{"formula": "SiH₃SiH₂SiH₂ adsorbed on Si-terminated PtSi(011) (axes b < a < c) precovered with 5.1 F per nm²", "case": "supercell area of 1.58 nm²", "xc": "rev-vdW-DF2", "remark": "this method missed its lab check on clean surfaces", "formation energy (against SiH4(g) and H2(g)) [eV]": -0.40, "change in adsorption energy from the clean surface (positive if weaker) [eV]": 0.66}
{"formula": "Si on Hf's site near the interface of monoclinic HfO2(001) on amorphous SiO2", "case": "5.8 Å into the monoclinic HfO2 from interface 1, at a site bonded to 7 O, Fermi level at the VBM of monoclinic HfO2, against Si and hcp Hf", "xc": "r2SCAN meta-GGA", "remark": "one site in one model; not checked against measurements", "formation energy (charge 0) [eV]": 4.69, "formation energy (charge -1) [eV]": 8.77, "formation energy (charge -2) [eV]": 13.06}
{"formula": "nitrogen vacancy near the a-Al₂O₃/a-Si₃N₄ interface", "case": "3.1 Å into a-Si₃N₄ from interface 2, 3 Si neighbors, EF = E_VBM(a-Si₃N₄), N₂ molecule reference", "xc": "HISS", "remark": "one site in one model; the carrier is trapped on other atoms nearby; not checked against measurements", "formation energy (charge +2) [eV]": 0.55}
{"formula": "W(cyclo[CCHCHCHCHCH]) on the W(110) surface", "xc": "rev-vdW-DF2", "remark": "this method missed its lab check; an adsorbate's ring lies on the surface, and has nearly left its metal", "formation energy (against W(s), CH4(g) and H2(g)) [eV]": 5.35}
{"formula": "adsorbed Co(PF₃)₄ on Co/Si-terminated CoSi₂(110)", "xc": "optB88-vdW//rev-vdW-DF2", "remark": "the same calculation in rev-vdW-DF2 missed its lab check; some starts fell apart, so it may be short-lived", "formation energy (against Co(s), HF(g), PH3(g) and H2(g)) [eV]": -8.41}
{"formula": "interstitial In near the interface of amorphous Al2O3 on amorphous InGa3Zn2O8", "case": "5.7 Å into the amorphous InGa3Zn2O8 from interface 2, bonded to 6 O at charge +3, bonded to 1 In + 3 O at charge +1, Fermi level at the VBM of amorphous InGa3Zn2O8, against tetragonal In", "xc": "r2SCAN meta-GGA", "remark": "one site in one model; not converged with the cell's size; not checked against measurements", "formation energy (charge +3) [eV]": -5.63}
{"formula": "interstitial H near the interface of HfO2/SiO2 on Si0.75Ge0.25(001) strained to Si", "case": "0.3 Å into the amorphous SiO2 from interface 4, the lower (001) face of Si0.75Ge0.25 against SiO2, bonded to 1 O at charge +1, bonded to 1 Si at charge -1, Fermi level at the VBM of Si0.75Ge0.25, against H2 molecules", "xc": "HISS", "remark": "one site in one model; not converged with the cell's size; its depth differs with its charge; not checked against measurements", "formation energy (charge -1) [eV]": 0.63}
{"formula": "Cl_i in a-In-Ga-Zn-O (In:Ga:Zn = 3:2:1)", "case": "at a site hosting a chloride anion at q = -1, Cl coordinated to two In (2.60 Å, 2.69 Å), EF = EC, ½Cl₂ reference", "xc": "HSE06 (relaxed in HSE06)", "remark": "a learned potential made the glass; not checked against measurements; one site in one model; includes a lasting rearrangement of the glass", "formation energy (charge -1) [eV]": -1.04}
{"formula": "W on Si's site near the interface of pseudomorphic Si0.75Ge0.25 on Si(001)", "case": "2.1 Å into the Si0.75Ge0.25 from interface 1, at a site bonded to 4 Si, Fermi level at the VBM of Si0.75Ge0.25, against bcc W and Si", "xc": "HISS", "remark": "one site in one model; a hybrid's energy for a metal is a doubtful reference; not checked against measurements", "formation energy (charge 0) [eV]": 3.94, "formation energy (charge -1) [eV]": 5.05}
{"formula": "interstitial O near the interface of Al2O3 on 4H-SiC(0001)", "case": "5.0 Å into the 4H-SiC from interface 2, the C face, (000-1), of 4H-SiC against Al2O3, bonded to 1 C + 2 Si at charge +2, bonded to 3 Si at charge -2, Fermi level at the VBM of 4H-SiC, against O2 molecules", "xc": "HSE06 hybrid DFT", "remark": "one site in one model; not checked against measurements", "formation energy (charge +2) [eV]": 0.77, "formation energy (charge +1) [eV]": 0.56, "formation energy (charge 0) [eV]": 0.68, "formation energy (charge -2) [eV]": 6.19}
{"formula": "extra O atom at an interstitial site near the amorphous Al₂O₃/amorphous In₃GaZn₂O₈ interface", "case": "2.9 Å into the amorphous Al2O3 from interface 2, bonded to 2 Al + 1 In at charge +2, bonded to 2 Al + 1 Zn at charge -2, Fermi level at the VBM of amorphous In3GaZn2O8, against O2 molecules", "xc": "r2SCAN meta-GGA", "remark": "one site in one model; includes a wider rearrangement of the stack; not converged with the cell's size; its depth differs with its charge; not checked against measurements", "formation energy (charge -2) [eV]": 2.17}
{"formula": "interstitial H near the interface of SiO2 on the polar faces of 4H-SiC (model 3)", "case": "5.0 Å into the amorphous SiO2 from interface 1, the Si face, (0001), of 4H-SiC against SiO2, bonded to 1 O at charge +1, bonded to 1 Si at charge -1, Fermi level at the VBM of 4H-SiC, against H2 molecules", "xc": "HSE06 hybrid DFT", "remark": "one site in one model; not checked against measurements", "formation energy (charge +1) [eV]": -0.35, "formation energy (charge 0) [eV]": 2.29, "formation energy (charge -1) [eV]": 3.78}
{"formula": "H_i in a-In-Ga-Zn-O (In:Ga:Zn = 1:3:2)", "case": "site average, EF at the conduction-band edge, referenced to ½H₂", "xc": "DD-PBE0", "remark": "a learned potential made the glass; not checked against measurements", "formation energy (charge +1) [eV]": 0.12}
{"formula": "CHOH adsorbed on Rh(111) precovered with 1.3 acac per nm²", "case": "1.57 nm² cell, acac: acetylacetonate", "xc": "RPBE//rev-vdW-DF2", "remark": "the same calculation in rev-vdW-DF2 missed its lab check on clean surfaces", "formation energy (against CH4(g), H2O(g) and H2(g)) [eV]": 1.83}
{"formula": "atomic O adsorbed on Ru/Si-terminated CsCl-type RuSi(110) precovered with 10.3 O per nm²", "case": "supercell area of 0.97 nm²", "xc": "optB88-vdW//rev-vdW-DF2", "remark": "the same calculation in rev-vdW-DF2 missed its lab check on clean surfaces; the surface itself rearranges; the layer rearranges into a lower form than its reference; may include a further rebuilding of the surface", "formation energy (against H2O(g) and H2(g)) [eV]": -0.65, "change in adsorption energy from the clean surface (positive if weaker) [eV]": -0.32}
{"formula": "O interstitial in amorphous InGaZnO₄ (cooling rate 270 K/ps)", "case": "at a site where it rests at charge 0 as a peroxide ion, with O bonded to Zn at 2.01 Å, Zn at 2.05 Å, In at 2.34 Å, and O bonded to Zn at 2.06 Å, Ga at 2.14 Å, Fermi level at the conduction band minimum, against ½O2", "xc": "HSE06 (relaxed in HSE06)", "remark": "a learned potential made the glass; not checked against measurements, and a related check on crystals missed; one site in one model; includes a lasting rearrangement of the glass", "formation energy (charge 0) [eV]": 0.84}